TPSSh run on cubic vanadium thallium fluoride VTlF3 [Pm-3m, no. 221] finished: volume per atom = 14.7 Å³ per atom
DFT (r2SCAN) run on triclinic BiSb5WO12 [P1, no. 1] finished: ε∞ (isotropic average) = 4.960, n_avg (long-wavelength limit, mean over directions) = 2.227
DFT-PBEsol run on Ba3Mg3Sb2AsH3 [R3] finished: B0 = 37 GPa
DFT (r2SCAN) run on tetragonal ordered MgSe0.5Te0.5 [I-42d, no. 122] finished: ε(0) = 7.1
DFT-PBEsol run on monoclinic GaLuAg2Se2Te2 [C2, no. 5] (remark: doubtful) finished: ε∞ (isotropic average) = 8.815, n_avg (long-wavelength limit, mean over directions) = 2.969
DFT-PBEsol run on trigonal MgCsSbBr6 [P312, no. 149], 6 GPa finished: lowest q = 0 optical phonon frequency ν_opt (minus sign if imaginary) = -45.17 cm⁻¹, ε∞ (isotropic average) = 4.474, n_avg (long-wavelength limit, mean over directions) = 2.115, birefringence (ne − no) = -0.064
HLE17 run on Sr2MnZnO2S2 [Cm] finished: computed bandgap energy = 3.04 eV
M08-HX run on trigonal Hg2Cd4STe5 [P3m1, no. 156], biaxially strained by -2% in the (0001) plane finished: computed min. direct gap = 2.404 eV
r2SCAN+D3(BJ)-ATM run on RbAlBr3Cl3 [P1] (remark: doubtful: it includes the strain energy of another functional's geometry) finished: enthalpy of formation = -1.48 eV per atom
r2SCAN+SOC run on HgCN2 [P21/c] (remark: doubtful: it includes the strain energy of another functional's geometry) finished: enthalpy of formation = 0.41 eV per atom; vs expt.: HgCN2 (phase not stated): formation enthalpy 276 kJ/mol (298 K)
hybrid DFT (HSE06) run on CuSn2GaO4 [C2/m], +3% uniaxial strain along [001], other dimensions held finished: computed bandgap energy = 2.11 eV
DFT-PBEsol run on tetragonal V-Cr compound V2Cr3 [I4/mmm, no. 139], +1% biaxial (110) strain at constant perpendicular cell length finished: lowest q = 0 optical phonon frequency ν_opt (minus sign if imaginary) = 131.3 cm⁻¹
DFT (LDA) run on MgCd3Ge8 [R-3m] finished: computed bandgap energy = 0.00 eV
LDA+SOC run on cubic Pt-Pb compound PtPb2 [Fm-3m, no. 225] finished: elastic stiffness c44 = 13.59 GPa, νH = 0.403, longitudinal wave speed cL in a polycrystal = 2.914 km s⁻¹, aggregate shear-wave velocity VS = 1.177 km s⁻¹, θD^el = 137.0 K
HISS run on hexagonal ordered Hf0.5Ti1.5TaN3 [P-6m2, no. 187] finished: volume per atom = 10.0 Å³ per atom
DFT (LDA) run on ZrRh3B [Pm-3m] finished: lowest q = 0 optical phonon frequency ν_opt (minus sign if imaginary) = 125.4 cm⁻¹